{"compound": "LiErS₂", "space_group": "R3̄m, no. 166", "method": "r²SCAN", "remark": "without LO-TO splitting", "top optical phonon [cm⁻¹]": 293}
{"compound": "Co(HSeO₃)₂·2H₂O", "space_group": "P2₁/c, no. 14", "method": "r2SCAN+U+rVV10", "remark": "without LO-TO splitting", "top optical phonon [cm⁻¹]": 3531}
{"compound": "Sr₃SbAs", "space_group": "Pmmn, no. 59", "method": "r2SCAN+rVV10", "remark": "has imaginary modes; without LO-TO splitting", "top optical phonon [cm⁻¹]": 170}
{"compound": "SrAl₂Se₄", "space_group": "Cccm, no. 66", "method": "r2SCAN+rVV10", "remark": "without LO-TO splitting", "top optical phonon [cm⁻¹]": 439}
{"compound": "LaZnAsSe", "space_group": "R3̄m, no. 166", "method": "r2SCAN+rVV10", "remark": "without LO-TO splitting", "top optical phonon [cm⁻¹]": 202}
{"compound": "Sr₃Fe₂WO₉", "space_group": "C2/m, no. 12", "method": "r2SCAN+U", "remark": "without LO-TO splitting", "top optical phonon [cm⁻¹]": 861}
{"compound": "NH₄(HF)₄F", "space_group": "I4₁/a, no. 88", "method": "r2SCAN+rVV10", "remark": "without LO-TO splitting", "top optical phonon [cm⁻¹]": 3420}
{"compound": "α-potassium tetrabromozincate", "method": "r2SCAN+rVV10", "remark": "has imaginary modes; without LO-TO splitting", "top optical phonon [cm⁻¹]": 227}
{"compound": "YGaTe₃", "space_group": "Ama2, no. 40", "method": "r2SCAN+rVV10", "remark": "has imaginary modes; without LO-TO splitting", "top optical phonon [cm⁻¹]": 223}
{"compound": "AgSbSe₂F₆", "space_group": "C2/c, no. 15", "method": "r²SCAN", "remark": "without LO-TO splitting", "top optical phonon [cm⁻¹]": 665}
{"compound": "Sr₂GdRuO₆", "space_group": "I4/m, no. 87", "method": "r²SCAN", "remark": "has imaginary modes; without LO-TO splitting", "top optical phonon [cm⁻¹]": 766}
{"compound": "RbZnBe₃F₉", "space_group": "P6̄c2, no. 188", "method": "r²SCAN", "remark": "without LO-TO splitting", "top optical phonon [cm⁻¹]": 993}
{"compound": "MgRh2RuO6", "space_group": "R3", "method": "r²SCAN", "remark": "without LO-TO splitting", "top optical phonon [cm⁻¹]": 638}
{"compound": "CuP₃O₉", "space_group": "Cc, no. 9", "method": "r²SCAN", "remark": "without LO-TO splitting", "top optical phonon [cm⁻¹]": 1274}
{"compound": "KMgIrCl₆", "space_group": "P3̄1c, no. 163", "method": "r2SCAN+rVV10", "remark": "without LO-TO splitting", "top optical phonon [cm⁻¹]": 336}
{"compound": "santite (KB₅O₆(OH)₄·2H₂O)", "method": "r2SCAN+rVV10", "remark": "without LO-TO splitting", "top optical phonon [cm⁻¹]": 3523}